Simulation summary

crystal, symmetry, system, theory, result
barium silicide, P4₃32, "manganese incorporated on the silicon sublattice (Mn_Si), sublattice concentration 1/16", HSE, calculated gap between filled and empty levels 0.092 eV; largest spin moment on one atom 4.360 μB
Cs2NiH4, I4/mmm, "(100) surface, 12.2 Å film", GGA-PBEsol, electron affinity 1.81 eV